First-principles data

Within DFT-HSE06, the Be–vacancy pair (Vac_{C}–Be_{C}) in cubic diamond (carbon) (charge -1, spin 1/2, about Cs symmetry, nucleus: C with 3 C at 1.51 to 1.53 Å and 1 Be at 1.74 Å, 4.02 Å from the atom with the most spin) is found to have a smallest-magnitude principal component of the carbon-13 HFC tensor of 31.3 MHz, a ¹³C hyperfine tensor eigenvalue with the second-largest absolute value of 32.5 MHz, a largest-magnitude principal value of the ¹³C hyperfine tensor of 54.6 MHz and a core-polarization contribution to the ¹³C isotropic hyperfine coupling constant of -8.08 MHz.
decomposition of Si3H8* to SiH3SiH2* + SiH3* on C54-structured TiSi2(111) with Si termination and a precoverage of 15.4 F/nm² (in-plane cell area 1.36 nm²) was studied in harmonic transition-state theory on RPBE//rev-vdW-DF2 (remark: the surface itself rearranges; the layer rearranges into a lower form than its reference; an adsorbed state may be short-lived; it may split as it lands; the layer has a lower arrangement that the search missed; counts from the reactant's rearranged layer; the top may be too high, as its layer is in a higher form than the reactant's; may include a further rebuilding of the surface; only an estimate, as no saddle converged; the reactant is unbound in this method, so this means little), where its log10 of the forward rate constant in s⁻¹ at 200 °C equals -31.1, its log10 of the forward rate constant in s⁻¹ at 300 °C equals -24.0 and its log10 of the forward rate constant in s⁻¹ at 400 °C equals -18.9.
Within r2SCAN ΔSCF, a Ga atom (with a share of the trapped electrons; neighbours O at 1.83, 1.88 and 1.95 Å; nearest metal In at 2.63 Å; 2.48 Å from the defect) at an O vacancy (charge 0; the missing O was bonded to 1 In, 1 Ga and 1 Zn; nearest metals Zn at 2.1 Å, In at 2.3 Å, Ga at 2.5 Å, Ga at 2.6 Å and Zn at 3.2 Å) in amorphous In-Ga-Zn oxide (In:Ga:Zn = 3:2:1) (remark: not checked against measurements; a learned potential made the glass) is found to have a ΔBE(Ga 2p) relative to the Ga mean in the defect-free film of -0.23 eV.
Within binary-encounter-Bethe (BEB) theory on G0W0 levels//ωB97X-D3(BJ), gaseous BH2(NH2) (name: aminoborane) (remark: not checked against measurements) is found to have an incident electron energy at maximum ionization cross section of 74 eV.
Within rev-vdW-DF2, the reaction CCO* → CO* + C* on Ir(100) (remark: not checked against measurements) is found to have an energy change of the surface reaction, each species adsorbed on its own of -0.96 eV.
hydrolysis of the Si–N bond in the silicon nitride cluster model Si(NH2)2(OH)-NH2 by water in aqueous solution (3 further explicit waters, in pure water, a second alternative to the lowest path found, associative path) was studied in LC-ωPBE-D3(BJ)/SMD//B3LYP-D4 (remark: this method missed its lab check; ωB97M-V's Si-N barriers are far below those from measured etch rates), where its Gibbs free energy of activation ΔG‡ at 25 °C for the greatest climb from the reactants or any previously reached minimum equals 56.8 kJ/mol.
Within r2SCAN+rVV10, tetragonal ZrO2:Sn (P42/nmc, Sn at 6.25% of cations) (film constrained in plane to the (001) net of the polar phase, biaxially strained by 0%, own lowest-energy orientation, alloy modeled by one Zr30Sn2O64 SQS) (remark: this method missed its lab check) is found to have an average clamped static dielectric constant of 55.0, a static κ normal to the film at fixed strain, in-plane fourfold axis of 77.8, a smallest principal static relative permittivity, strain-clamped of 17.9, an ε2^S (static, ε1^S ≤ ε2^S ≤ ε3^S, principal values) of 62.4 and a highest principal static relative permittivity at constant strain of 84.8.
An In atom (bonded to 5 O at 2.07 to 2.28 Å) in amorphous mixed oxide of indium, gallium and zinc in the atomic proportions 10:1:1 (defect-free, melt-quenched sample 5) was studied in r2SCAN with semicore states (remark: such values missed their lab check, which had only other elements; a learned potential made the glass), where its ¹¹⁵In nuclear quadrupole coupling constant (C_Q) equals 290 MHz.
Within rev-vdW-DF2, an ordered monolayer of the aminosilane C15H35NOSi (O-H* + R-SiMe2(NMe2) → O-SiMe2R* + HNMe2, R = 11-hydroxyundecyl) on (0001) face of 4H-SiC fully covered with OH, one on each surface Si atom (Γ = 3.05 molecules nm⁻², 1/cell) (remark: this kind of calculation missed its lab check; on the hexagonally stacked one of this polytype's two terraces; such tilts were far too large) is found to have an off-normal tilt of the molecular chains of 49 degrees.
Within DD-RSH-CAM, substitutional Zr on the Ga site in tetragonal ordered Ga0.5Al0.5Sb (P-4m2, No. 115) (ordered alloy) (remark: this method missed its lab check on levels) is found to have a ZPL energy for hole capture by the 0 charge state of 0.60 eV, a Franck-Condon shift dFC for capture of a hole by a center of charge 0 of 0.08 eV, an emission peak energy for radiative hole capture in charge state 0 of 0.53 eV and a PL band width W(300 K) for hole capture by the 0 state of 0.15 eV.
Within optB88-vdW on rev-vdW-DF2 geometries, an ordered monolayer of the thiol C11H24OS (R-SH → RS* + ½ H2, R = 11-hydroxyundecyl) on bare Ni(111) (5.5 molecules per nm², 2 per cell) (remark: not checked against measurements; uncertain by about 0.2 μB) is found to have a change in spin moment of the ferromagnetic slab upon adsorption of -0.3 μB per molecule.
Within G0W0@ωB97X-D3(BJ)//ωB97X-D3(BJ), gaseous GeEtCl3 (name: trichloro(ethyl)germane) is found to have an ionisation energy of occupied level 1, counted from the highest, degenerate levels grouped of 11.3 eV, an ionisation energy of occupied level 2, counted from the highest, degenerate levels grouped of 11.9 eV, an ionisation energy of occupied level 3, counted from the highest, degenerate levels grouped of 12.4 eV, an ionisation energy of occupied level 4, counted from the highest, degenerate levels grouped of 13.3 eV, an ionisation energy of occupied level 5, counted from the highest, degenerate levels grouped of 13.5 eV and an ionisation energy of occupied level 6, counted from the highest, degenerate levels grouped of 13.8 eV.
Within detailed balance with unit sticking on optB88-vdW//rev-vdW-DF2, Al/Ru-terminated RuAl(110) with adsorbed N2 (remark: the same calculation in rev-vdW-DF2 missed its lab check on binding energies) is found to have a desorption rate constant at 200 °C, log10(k/s⁻¹) of 6.2, a desorption rate constant at 300 °C, log10(k/s⁻¹) of 7.7 and a desorption rate constant at 400 °C, log10(k/s⁻¹) of 8.8.
Interstitial Li in TaN (P-62m) was studied in PBEsol on r2SCAN geometries (remark: not checked against measurements; may not be converged with the cell's size), where its heat of solution of Li from bulk lithium equals 4.70 eV.
the gas-phase ligand exchange SiHBr3 + BH3 → SiH2Br2 + BH2Br was studied in r2SCAN-D4//ωB97X-D3(BJ) (remark: not checked against measurements), where its enthalpy of activation at 298 K (singlet pathway, from separated reactants) equals 31.6 kJ/mol.
an additional Ni atom in porous low-k organosilicate (SiCOH) containing two CH3 groups for every three Si (net charge +1, Fermi energy at midgap, cell average over ground-state sites) was studied in DD-PBE0 on r2SCAN geometries (remark: not checked against measurements; the glass is a bond-switching model), where its E_sol vs. isolated Ni atom equals -1.92 eV.
oxygen vacancy in amorphous In–Ga–O (In:Ga = 2:1) (O environment 3In + 1Ga, 5-site mean, EF at the conduction band edge, with respect to ½O2) was studied in DFT-HSE06 (remark: a learned potential made the glass; not checked against measurements), where its energy required to form the defect in charge state +2 equals 2.42 eV.
The etch step CH2F2(g) → CH2F (on 1 La and 1 O) + F (on 3 La), with the surface's La-O formed (CH2F2 breaking its C-F bond) on bare hexagonal La2O3(0001) (1.20 nm² cell) was studied in r2SCAN+rVV10, where its zero-point energy correction to the barrier relative to the adsorbed reactant equals -0.07 eV, its ZPE correction to the transition-state energy relative to the separated reactants equals -0.03 eV, its ZPE correction to the reactant adsorption energy equals 0.04 eV and its ΔZPE_rxn (separated reactants → product) equals 0.04 eV.
Within r2SCAN molecular dynamics, the recoil ejection of Hf(NH3) from the surface of aminated monoclinic HfO2(001), with 3.8 bridging NH2 and 3.8 bridging OH per nm², then modified (added HF: 0.9 per nm²) (kick along the outward normal to the group Hf(NH3) as a whole, which has 5 Hf-O and 1 Hf-F bonds to the surface and whose Hf lies 2.72 Å below the highest atom, 1.06 nm² cell at 0 K, one trajectory after a recoil of 19.27 eV, the departing fragment being the kicked atoms with any ligands that hung on them, less any that have broken away) (remark: may be off, as the trajectory didn't conserve energy well) is found to have a magnetic moment within the departing fragment's atomic spheres at 11.8 fs of 0.00 Bohr magnetons, a magnetic moment within the departing fragment's atomic spheres at 25.3 fs of 0.00 Bohr magnetons, a magnetic moment within the departing fragment's atomic spheres at 38.8 fs of 0.00 Bohr magnetons, a magnetic moment within the departing fragment's atomic spheres at 55.3 fs of 0.00 Bohr magnetons, a magnetic moment within the departing fragment's atomic spheres at 74.8 fs of 0.00 Bohr magnetons and a magnetic moment within the departing fragment's atomic spheres at 98.8 fs of 0.00 Bohr magnetons.
the reaction Rh(cod)Cp(g) + 23/2 O3(g) → Rh(s) + 13 CO2(g) + 17/2 H2O(g) (cod: 1,5-cyclooctadiene) was studied in r2SCAN+rVV10//rev-vdW-DF2 (remark: this method missed its lab check, putting depositions too far uphill), where its reaction energy (electronic) equals -91.85 eV, its Gibbs free energy change at 200 °C for gaseous reactants and products each at 1 bar equals -97.57 eV, its Gibbs free energy change at 300 °C for gaseous reactants and products each at 1 bar equals -98.87 eV and its Gibbs free energy change at 400 °C for gaseous reactants and products each at 1 bar equals -100.14 eV.
Substitutional Ir on the Al site in corundum (alumina) (charge -1, spin 1/2, about C1 symmetry, nucleus: O with 3 Al at 1.77 to 1.89 Å and 1 Ir at 2.20 Å, 2.2 Å from the atom with the most spin) was studied in DD-PBE0 on HSE06 geometries, where its isotropic hyperfine parameter a for ¹⁷O equals -103 MHz, its uniaxial hyperfine constant b of the oxygen-17 nucleus (A∥ = a + 2b) equals -16.0 MHz, its ¹⁷O quadrupole coupling constant equals 2.22 MHz and its N↑ − N↓ in the atom's Voronoi cell equals 0.099 electrons.
an H-occupied O vacancy in amorphous Ga-Sn oxide with Ga:Sn = 1:1 (charge state +1, H bonded to two Sn atoms (1.88 and 1.96 Å), closest O 2.43 Å away from H) was studied in DFT-r2SCAN (remark: a learned potential made the glass; this method's wavenumbers just missed their lab check), where its highest-frequency H vibrational mode (harmonic) equals 1592 cm^-1 and its H Bader charge equals -0.50 e.
Within DFT-r2SCAN, an In atom (bonded to 6 O; 2.78 Å from the defect) at interstitial H (charge +1; as a hydroxyl; nearest metals Ga at 2.3 Å, Ga at 2.4 Å, In at 2.8 Å, Ga at 3.0 Å and Ga at 3.0 Å) in a-InGaO (In:Ga = 1:2) (remark: not checked against measurements; a learned potential made the glass; without the cell's charged background, about 0.2 eV higher per unit of positive charge; with the core hole its sign may differ) is found to have an initial-state contribution to the In 1s binding energy shift from the average over In atoms in the defect-free film of 0.06 eV and an initial-state In 1s core-level binding energy shift relative to the same atom in the defect-free structure of 0.45 eV.
Within r2SCAN+rVV10, a wurtzite AlN(0001) thin film sandwiched between RuAl(110) electrodes under short-circuit conditions (8 cation planes thick, CsCl-type RuAl strained to fit the film, abrupt single-domain model, polarized from bottom to top, with one N vacancy in the outermost layer at the top interface, one per 83 Å², neutral cell, planes counted from the interface that the polarization points away from) (remark: not checked against measurements; the electrode is strained by up to 6.2%; an electrode reconstructed) is found to have a LDOS at EF (cation plane 7) of 0.0042 per eV per cation and a LDOS at EF (cation plane 8) of 0.021 per eV per cation.
The band of the skeletal bend at Mo bonded to Cl and three O (mixed with the skeletal bend at Y bonded to six O; Y-O stretch of O bonded to Mo and Y; 2 modes per cell) at the reacting site after the step O-H* + MoO2Cl2 → O-MoO2Cl* + HCl on (111)-oriented bixbyite Y2O3 with a hydroxylated surface (bridging OH: 3.1 nm⁻²) (in-plane cell area of 1.9 nm²) was studied in r2SCAN+rVV10 (remark: not checked against measurements; the product may have lower forms), where its integrated IR absorption intensity per cell, polarised along the surface normal equals 1.1 km/mol.
Within one-shot HSE06 on r2SCAN+rVV10 orbitals and geometries, an unsupported (101) nanosheet comprising 6 cationic layers of t-ZrO2 (P42/nmc) (hkl for a 3.6 × 3.6 × 5.2 Å cell, adsorbate-free, 2 Zr → In substitution + 1 O vacancy per 45 Å² cell, In in cation layer 1 from the surface) (remark: the same calculation in r2SCAN+rVV10 missed its lab check; the doped film is only metastable with the dopants in the middle; includes a rearrangement of a face with the dopants in the middle) is found to have a segregation energy per In atom from the film center, negative if favored of -0.594 eV per In.
INT2 for Al–As cleavage by HCl in the AlAs cluster model AlCl2(H2O)-AsH2 in aqueous solution (3 further explicit waters, etchant at 1 mol/L, its parts already together, a path on which the metal first binds the new group; at this point: with the bond whole and a new group other than water on the metal) was studied in ωB97M-V/SMD//B3LYP-D4, where its Wiberg bond index (WBI) for the Al-As bond to the departing group equals 0.45, its IAO net charge q(Al) of the central atom equals 0.97 e and its IAO atomic charge on the departing As atom equals 0.29 e.
Within DFT-r2SCAN, diffusion of the pair of substitutional Mg and a vacancy on Al sites in bulk θ-CuAl2 (remark: not checked against measurements) is found to have a migration barrier Em of 1.03 eV.
Within HSE06 on r2SCAN geometries, an O atom (neighbours Ga at 1.85 Å (which has 4 O), Ga at 1.90 Å (4 O), Ga at 1.93 Å (3 O); 3.18 Å from the defect) at an O vacancy holding one H (charge 0; as H on metal; the missing O was bonded to 1 Ga and 3 Zn; nearest metals Zn at 1.8 Å, Zn at 1.9 Å, Ga at 1.9 Å, Ga at 2.9 Å and Zn at 3.0 Å) in a-GaZnO (Ga:Zn = 1:1) (remark: not checked against measurements; a learned potential made the glass; it may ionize in a larger cell; this form is never the stable one in HSE06) is found to have a Fermi contact coupling A_iso of ¹⁷O of -119 MHz, a ¹⁷O hyperfine tensor eigenvalue closest to zero of -110 MHz, a ¹⁷O hyperfine coupling Ayy (intermediate-magnitude principal value) of -111 MHz and an oxygen-17 principal hyperfine parameter A of largest magnitude of -135 MHz.
The H-Ti pair (H_{i}–Ti_{Mg}) in MgO (magnesium oxide) (lowest-energy structure taken separately for each charge) was studied in DFT-HSE06 (remark: the supercell may bias an open shell's anisotropy; not checked against measurements), where its ε(+1/0) − E_VBM at ΔV/V = -1.5% (hydrostatic) equals 4.089 eV, its ε(+1/0) − E_VBM at ΔV/V = +1.5% (hydrostatic) equals 4.007 eV, its (+1/0) transition level above the valence band maximum under -2% biaxial (001) in-plane strain, for the lowest-energy orientation equals 4.042 eV, its (+1/0) transition level above the valence band maximum under +2% biaxial (001) in-plane strain, for the lowest-energy orientation equals 3.930 eV, its defect level E(+1/0) − Ev in the most stable orientation, uniaxially stressed along [110] to -1% strain equals 4.039 eV and its defect level E(+1/0) − Ev in the most stable orientation, uniaxially stressed along [110] to +1% strain equals 3.984 eV.
Within r2SCAN+rVV10, layered hexagonal (held flat) AlN with Mg on 12.5% of the cation sites and Zr on 12.5% of the cation sites, with the dopants filling whole columns along c (Al36Mg6Zr6N48 cell at its equilibrium lattice parameters) is found to have an ECN(N) of 4.4 and a mean N bond length of 1.981 Å.
a coherent, periodic (111) multilayer of perovskite-phase CaTiO3 and CaHfO3 (2 and 2 cation planes in turn, stress-free, space group Pc, pseudocubic axes a ≤ b ≤ c, single domain at 0 K and fixed strain) was studied in r2SCAN+rVV10 with PBEsol's Born charges and ε∞ (remark: this method missed its lab check; r2SCAN+rVV10 overestimates undoped CaTiO3's permittivity), where its avg. static dielectric constant κ equals 64.9, its cross-plane static dielectric constant κ equals 52.4, its εs along a equals 70.0, its static dielectric constant along b equals 62.3 and its static dielectric tensor component εcc equals 62.3.